[r²SCAN+rVV10] F-43m InSb(110) on C2/m HgCdO2(100): ideal work of separation = 0.836 J m-2, minimum distance across the interface d_min = 2.20 Å, interface dipole Δ = 0.0673 eV
[r²SCAN+rVV10] ThNi2(10-10)/CsPbF3(110), fit 2 (remark: this method failed a lab check: work of separation): ideal work of separation = 1.58 J m-2
[r²SCAN+rVV10] GaAs(110)/CoF2(100): ideal work of separation = 0.742 J m-2, minimum distance across the interface d_min = 1.91 Å, interface dipole Δ = -0.628 eV
[r²SCAN+rVV10] orthorhombic SrZrO3(010)/LiH(100): ideal work of separation = 1.17 J m-2, minimum distance across the interface d_min = 1.95 Å, interface dipole Δ = -0.0880 eV
[r²SCAN+rVV10] BP(100)/BaS(100): ideal work of separation = 1.63 J m-2, minimum distance across the interface d_min = 1.86 Å, interface dipole Δ = 2.55 eV
[r²SCAN+rVV10] RhSi(111)/Pt3Si(11-1), fit 2: ideal work of separation = 3.59 J m-2, minimum distance across the interface d_min = 2.25 Å, contact potential V_c = -0.436 eV
[r²SCAN+rVV10] R-3m NaErS2(0001) on Cmcm Ta3N5(001): ideal work of separation = 1.01 J m-2, minimum distance across the interface d_min = 2.26 Å, interface dipole Δ = -2.48 eV
[r²SCAN+rVV10] Ac(111)/Ti(0001): ideal work of separation = 2.57 J m-2, minimum distance across the interface d_min = 3.09 Å, contact potential V_c = -1.54 eV
[r²SCAN+rVV10] AlGaAs2(112) [zincblende (110)]/InBr(110): ideal work of separation = 0.667 J m-2, minimum distance across the interface d_min = 2.40 Å, interface dipole Δ = 0.236 eV
[r²SCAN+rVV10] AuSn(10-10)/SiSe2(010), fit 4 (remark: this method failed a lab check: work of separation): ideal work of separation = 0.270 J m-2
[r²SCAN+rVV10] NdGa2(10-11)/Al(100): ideal work of separation = 2.01 J m-2, minimum distance across the interface d_min = 2.54 Å, contact potential V_c = -0.399 eV
[r²SCAN+rVV10] TlErS2(0001)/Si(110): ideal work of separation = 0.757 J m-2, minimum distance across the interface d_min = 2.73 Å, interface dipole Δ = -0.933 eV
[r²SCAN+rVV10] tetragonal BaTiO3(110)/ScAlN2(110) [wurtzite (10-10)]: ideal work of separation = 1.54 J m-2, minimum distance across the interface d_min = 1.84 Å, interface dipole Δ = -0.699 eV
[r²SCAN+rVV10] ZnSe(111)A/SnSe(100) [Pnma]: ideal work of separation = 0.402 J m-2, minimum distance across the interface d_min = 2.73 Å, interface dipole Δ = 0.287 eV
[r²SCAN+rVV10] P4/mmm MnAl(101) on P-6m2 WC(10-10): ideal work of separation = 4.45 J m-2, minimum distance across the interface d_min = 1.88 Å, contact potential V_c = -0.697 eV
[r²SCAN+rVV10] C2/m Al2O3(100) on P63/mmc WSe2(0001): ideal work of separation = 0.384 J m-2, minimum distance across the interface d_min = 3.18 Å, interface dipole Δ = 0.123 eV
[r²SCAN+rVV10] P63/mmc BaAgP(10-12) on I-42d CdSnAs2(110): ideal work of separation = 1.15 J m-2, minimum distance across the interface d_min = 2.53 Å, interface dipole Δ = -1.86 eV
[r²SCAN+rVV10] R-3m LiRhO2(0001) on F-43m BeSe(110): ideal work of separation = 0.415 J m-2, minimum distance across the interface d_min = 2.57 Å, interface dipole Δ = -0.762 eV
[r²SCAN+rVV10] Pm-3m SrMg(110) on P-6m2 WC(10-10): ideal work of separation = 2.60 J m-2, minimum distance across the interface d_min = 2.35 Å, contact potential V_c = -2.62 eV
[r²SCAN+rVV10] RuO2(110)/Co2Al9(001): ideal work of separation = 3.66 J m-2, minimum distance across the interface d_min = 1.80 Å, contact potential V_c = 1.09 eV
[r²SCAN+rVV10] ThSe(100)/WC(10-10), fit 2: ideal work of separation = 3.03 J m-2, minimum distance across the interface d_min = 2.33 Å, contact potential V_c = -2.88 eV
[r²SCAN+rVV10] P212121 Ag2GeO3(011) on P42/mnm SnO2(100): ideal work of separation = 1.32 J m-2, minimum distance across the interface d_min = 1.94 Å, interface dipole Δ = -1.30 eV
[r²SCAN+rVV10] P4132 Ta3Al2C(100) on Fm-3m CaO(100) (remark: this method failed a lab check: work of separation): ideal work of separation = 1.47 J m-2
[r²SCAN+rVV10] R-3m Th3N4(0001) on P63mc ZnS(0001)A [4H polytype]: ideal work of separation = 1.27 J m-2, minimum distance across the interface d_min = 2.03 Å, interface dipole Δ = -1.54 eV
[r²SCAN+rVV10] YScO3(001)/CuGaSe2(110), fit 2: ideal work of separation = 1.26 J m-2, minimum distance across the interface d_min = 1.87 Å, interface dipole Δ = -0.776 eV
[r²SCAN+rVV10] Pt(110)/Nb5B6(010): ideal work of separation = 6.08 J m-2, minimum distance across the interface d_min = 2.24 Å, contact potential V_c = 1.45 eV
[r²SCAN+rVV10] Ta2C(0001)/YSe(100): ideal work of separation = 2.22 J m-2, minimum distance across the interface d_min = 2.77 Å, contact potential V_c = 2.30 eV
[r²SCAN+rVV10] NiGe(001)/MnTiO3(01-12) (remark: this method failed a lab check: work of separation): ideal work of separation = 1.12 J m-2
[r²SCAN+rVV10] FeB(210)/WC(10-10): ideal work of separation = 4.18 J m-2, minimum distance across the interface d_min = 1.59 Å, contact potential V_c = -0.403 eV
[r²SCAN+rVV10] Cmcm ZrSi2(010) on Pnma Ca3SiO(100) (remark: this method failed a lab check: work of separation): ideal work of separation = 1.60 J m-2
[r²SCAN+rVV10] YF3(010)/tetragonal GeO2(110): ideal work of separation = 0.790 J m-2, minimum distance across the interface d_min = 1.83 Å, interface dipole Δ = -1.08 eV
[r²SCAN+rVV10] F-43m GaAs(111)A on R-3m RbSmO2(10-14), fit 2: ideal work of separation = 0.867 J m-2, minimum distance across the interface d_min = 1.95 Å, interface dipole Δ = 2.72 eV